Calculations on Se substituting for P (9-fold site) in trigonal YbRh<sub>6</sub>P<sub>4</sub> (ytterbium rhodium phosphide) (P3, #143) (sublattice concentration 1/12) with r2SCAN (remark: doubtful) yield a density of states N(E) averaged over approximately E<sub>F</sub> ± 0.4 eV of 1.676 states/eV per atom.
With r²SCAN+SOC, we obtain for Bi substituting for Sb in Hf2GeSb (R3m) (1 in 13) a density of states N(E) averaged over approximately E<sub>F</sub> ± 0.4 eV of 0.477 states/eV per atom.
With PBEsol, we obtain for a neutral Rh vacancy defect in tetragonal Ir-Rh-Al compound Ir<sub>2</sub>RhAl<sub>3</sub> (P4/mmm, #123) (24-atom supercell) a density of states N(E) averaged over approximately E<sub>F</sub> ± 0.4 eV of 0.245 states/eV per atom.
With PBEsol, we obtain for Cd substituting for Au (14-fold site) in LaScAu4In2 (R-3m) (1 in 16) a density of states N(E) averaged over approximately E<sub>F</sub> ± 0.4 eV of 0.431 states/eV per atom.
Calculations on Zr substituting for Hf in hexagonal Hf<sub>2</sub>Ta<sub>2</sub>AlC<sub>3</sub> (hafnium tantalum aluminum carbide) (P6<sub>3</sub>/mmc, #194) (dopant: Zr, 25%) with LDA (VWN) yield a density of states N(E) averaged over approximately E<sub>F</sub> ± 0.4 eV of 0.260 states/eV per atom.
Calculations on trigonal In<sub>5</sub>GaTe<sub>4</sub>Se<sub>2</sub> (P3m1, #156) with PBEsol yield a density of states N(E) averaged over approximately E<sub>F</sub> ± 0.4 eV of 0.429 states/eV per atom.
With PBEsol, we obtain for orthorhombic Y<sub>2</sub>PtSi (yttrium platinum silicide) (Amm2, #38) a density of states N(E) averaged over approximately E<sub>F</sub> ± 0.4 eV of 0.659 states/eV per atom.
With HSE12s, we obtain for O substituting for N in LaNiN (P42/mmc) (1 in 8) a density of states N(E) averaged over approximately E<sub>F</sub> ± 0.4 eV of 0.178 states/eV per atom.
With SOGGA, we obtain for a neutral Sr-on-Mg antisite in SrMg2Rh2 (P4/mbm) (30-atom cell) a density of states N(E) averaged over approximately E<sub>F</sub> ± 0.4 eV of 0.475 states/eV per atom.
Calculations on a neutral As-on-Nb antisite in tetragonal BaNbAs (barium niobium arsenide) (P4/nmm, #129) (24-atom supercell) with r²SCAN+D3(BJ) yield a density of states N(E) averaged over approximately E<sub>F</sub> ± 0.4 eV of 0.469 states/eV per atom.
With HLE17, we obtain for Ga substituting for Ir in A15 Nb<sub>3</sub>Ir (sublattice concentration 1/8) a density of states N(E) averaged over approximately E<sub>F</sub> ± 0.4 eV of 0.943 states/eV per atom.
Calculations on a neutral Nb vacancy defect in cubic Nb-Co-Ni-Al compound NbCoNiAl (F-43m, #216) (32-atom supercell) with r2SCAN yield a density of states N(E) averaged over approximately E<sub>F</sub> ± 0.4 eV of 0.518 states/eV per atom, a spin polarisation of the electronic states near the Fermi level of -10.98 %, a net magnetic moment of the simulation cell (spin only) of 13.21 Bohr magnetons and a highest spin moment of any atom of 1.374 Bohr magnetons.
With r2SCAN, we obtain for a neutral Sc vacancy defect in cubic Sc-Nb-Co compound ScNbCo<sub>4</sub> (F-43m, #216) (24-atom supercell) a density of states N(E) averaged over approximately E<sub>F</sub> ± 0.4 eV of 1.252 states/eV per atom.
Calculations on a neutral Fe vacancy (site 2 of 4) in Hf3Fe8Ga (Cm) (36-atom cell) with r2SCAN yield a density of states N(E) averaged over approximately E<sub>F</sub> ± 0.4 eV of 0.673 states/eV per atom, a spin polarisation of the electronic states near the Fermi level of -27.81 %, a net magnetic moment of the simulation cell (spin only) of 44.53 Bohr magnetons and a highest spin moment of any atom of 2.525 Bohr magnetons.
With HSE06, we obtain for a neutral Cu vacancy in Cu6InO8Cl (Fm-3m) (32-atom cell) a density of states N(E) averaged over approximately E<sub>F</sub> ± 0.4 eV of 0.339 states/eV per atom.
With rev-vdW-DF2, we obtain for a neutral Pt vacancy defect in cubic Nb-Pt-Cu compound NbPtCu<sub>4</sub> (F-43m, #216) (24-atom supercell) (remark: doubtful: the average over energy may be far from the value at the Fermi level itself, and can even change the other way) a density of states N(E) averaged over approximately E<sub>F</sub> ± 0.4 eV of 0.544 states/eV per atom.
With HSE06, we obtain for O substituting for N (next to 3 Nb and 3 Zr) in monoclinic Zr<sub>2</sub>TaNb<sub>3</sub>N<sub>6</sub> (zirconium tantalum niobium nitride) (Pm, #6) (sublattice concentration 1/12) a density of states N(E) averaged over approximately E<sub>F</sub> ± 0.4 eV of 0.255 states/eV per atom.
With r2SCAN, we obtain for Al substituting for B in cubic LaRh<sub>3</sub>B (lanthanum rhodium boride) (Pm-3m, #221) (dopant: Al, 12.5%) a density of states N(E) averaged over approximately E<sub>F</sub> ± 0.4 eV of 0.588 states/eV per atom.
With r2SCAN, we obtain for cubic Zr-Nb-Co compound ZrNbCo<sub>4</sub> (F-43m, #216) a density of states N(E) averaged over approximately E<sub>F</sub> ± 0.4 eV of 1.112 states/eV per atom, a spin polarisation of the electronic states near the Fermi level of 8.29 % and a highest spin moment of any atom of 1.484 Bohr magnetons.
Calculations on a neutral W vacancy defect (next to 4 Mo, 4 Ni and 4 W) in tetragonal W-Mo-Ni compound W<sub>3</sub>Mo<sub>3</sub>Ni<sub>2</sub> (P4mm, #99) (32-atom supercell) with mBEEF yield a density of states N(E) averaged over approximately E<sub>F</sub> ± 0.4 eV of 0.879 states/eV per atom.
Calculations on Au substituting for Ni in monoclinic Ni<sub>2</sub>Zr<sub>2</sub>Ge<sub>3</sub> (nickel zirconium germanide) (P2<sub>1</sub>/m, #11) (sublattice concentration 1/8) with PBEsol yield a density of states N(E) averaged over approximately E<sub>F</sub> ± 0.4 eV of 0.487 states/eV per atom.
With HSE06, we obtain for As substituting for S in rhombohedral Sc<sub>2</sub>GeS (R-3m, #166) (sublattice concentration 1/7) a density of states N(E) averaged over approximately E<sub>F</sub> ± 0.4 eV of 0.238 states/eV per atom.
With r2SCAN, we obtain for triclinic Zr<sub>8</sub>ZnO<sub>9</sub> (zirconium zinc oxide) (P1, #1) (intermediate pair configuration) a density of states N(E) averaged over approximately E<sub>F</sub> ± 0.4 eV of 0.267 states/eV per atom.
With r2SCAN, we obtain for Bi substituting for Sn (site 1 of 4) in monoclinic Sn<sub>2</sub>Ge<sub>3</sub> (tin germanide) (Cm, #8) (sublattice concentration 1/12) a density of states N(E) averaged over approximately E<sub>F</sub> ± 0.4 eV of 0.150 states/eV per atom.
Calculations on tetragonal Ti-Co-Al compound Ti<sub>2</sub>Co<sub>3</sub>Al (P4/mmm, #123) with PBEsol yield a density of states N(E) averaged over approximately E<sub>F</sub> ± 0.4 eV of 0.835 states/eV per atom, a spin polarisation of the electronic states near the Fermi level of 18.88 % and a highest spin moment of any atom of 0.919 Bohr magnetons.
With SOGGA, we obtain for P substituting for C (next to 3 Ti and 3 W) in Zr2WTi2C5 (R3m) (1 in 20) a density of states N(E) averaged over approximately E<sub>F</sub> ± 0.4 eV of 0.210 states/eV per atom.
With PBEsol, we obtain for Se substituting for Te (8-fold site) in tetragonal Ni<sub>6</sub>SbTe<sub>2</sub> (I4mm, #107) (sublattice concentration 1/8) a density of states N(E) averaged over approximately E<sub>F</sub> ± 0.4 eV of 0.724 states/eV per atom.
With HISS, we obtain for tetragonal La-Au-Cu-Ga compound La<sub>2</sub>Au<sub>4</sub>CuGa<sub>3</sub> (P-4m2, #115) a density of states N(E) averaged over approximately E<sub>F</sub> ± 0.4 eV of 0.409 states/eV per atom, a VRH shear modulus G of 24.61 GPa, an isotropic Young's modulus in the Voigt–Reuss–Hill (VRH) scheme of 68.26 GPa, an elastic tensor component C<sub>11</sub> of 155.9 GPa, an elastic tensor component C<sub>12</sub> of 46.41 GPa and an elastic tensor component C<sub>13</sub> of 94.60 GPa.
Calculations on MgCu2-type ScNi<sub>2</sub> with HSE06 yield a density of states N(E) averaged over approximately E<sub>F</sub> ± 0.4 eV of 0.516 states/eV per atom.
With LDA, we obtain for a neutral Zn vacancy (site 2 of 3) in CaMg2Zn9 (C2/m) (36-atom cell) a density of states N(E) averaged over approximately E<sub>F</sub> ± 0.4 eV of 0.288 states/eV per atom.
With MS0, we obtain for SrY2Al9 (R-3m) a density of states N(E) averaged over approximately E<sub>F</sub> ± 0.4 eV of 0.402 states/eV per atom.
With PBEsol, we obtain for Nb4AlC2As (P-6m2) a density of states N(E) averaged over approximately E<sub>F</sub> ± 0.4 eV of 0.370 states/eV per atom.